Simulation summary

Q: What does r2SCAN give for La$_{8}$YRu$_{27}$Si$_{17}$C (space group Amm2) (no spin)?
A: The volumetric mass density is 8.29 g/cm³, the E$_{coh}$ per atom is 6.06 eV per atom and the DOS(E$_{F}$) is 0.449 per eV per atom.

Q: What does r2SCAN give for Sr$_{3}$Si$_{4}$Se (space group Pnma)?
A: The cell volume per atom is 27.5 Å^3/atom.

Q: What does r2SCAN give for Ta$_{2}$WAu (space group P4$_{2}$/mmc)?
A: The shear modulus of elasticity is 81 GPa and the elastic modulus (E) is 218 GPa.

Q: What does PBEsol, at the ground state's structure give for Gd12Al17Si3O45N3 (space group P1) (site: Gd1)?
A: The Ce(III) 5d level depth below E$_{C}$ (est.) is 0.49 eV.

Q: What does r2SCAN give for the (010) La$_{2}$RuVO$_{6}$ surface (space group P2$_{1}$/c)?
A: The surface energy per unit area is 1.28 J/m^2.

Q: What does r2SCAN give for K$_{2}$PdSi$_{5}$S$_{12}$ (space group P4/nbm)?
A: The shear modulus of elasticity is 7 GPa and the elastic modulus (E) is 18 GPa.

Task: estimate the r2SCAN+D4 result for Hf$_{3}$C$_{2}$Te$_{2}$ (space group R$\bar{3}$m).
Answer: ΔH$_{f}$ -0.95 eV per atom

Q: What does r2SCAN give for La$_{3}$Ga$_{3}$Al$_{2}$HfO$_{14}$ (space group P321)?
A: The net spin moment is 0.00 μB/atom.

Q: What does HSE06 give for Ga7As3O18 (space group P21/c)?
A: The calculated E$_{gap}$ is 3.85 eV.

In the lab, Bi2Te2Se (R-3m) shows a formation enthalpy of -112 kJ/mol.
Task: estimate the rev-vdW-DF2 result for tetradymite-type Bi$_{2}$Te$_{2}$Se (space group R$\bar{3}$m).
Answer: ΔH$_{f}$ -0.29 eV per atom

Q: What does r2SCAN give for neodymium(III) oxide (space group R$\bar{3}$c)?
A: The shear modulus of elasticity is 51 GPa and the elastic modulus (E) is 135 GPa.

Q: What does r2SCAN+rVV10 give for the (0001) CsNb$_{3}$Sn$_{5}$ surface (space group P6/mmm)?
A: The surface energy per unit area is 0.54 J/m^2.

Q: What does r2SCAN give for LaY$_{3}$Al$_{4}$O$_{12}$ (space group Pm)?
A: The cell volume per atom is 10.4 Å^3/atom.

In experiments on BaO (rock salt, Fm-3m), the shear modulus is 36.7 GPa (280 K, adiabatic, Hill average of single-crystal constants, ultrasonic pulse).
Q: What does r2SCAN give for barium oxide (space group P$\bar{6}$m2)?
A: The shear modulus of elasticity is 20 GPa and the elastic modulus (E) is 56 GPa.

Q: What does r2SCAN+rVV10 give for the (20$\bar{2}$1) Ba$_{2}$CuSi$_{3}$ surface (space group P6/mmm)?
A: The vacuum work function is 3.01 eV.

Q: What does r2SCAN give for the (001) ordered CuGaSe$_{0.5}$S$_{1.5}$ surface (space group C2)?
A: The surface energy per unit area is 0.54 J/m^2.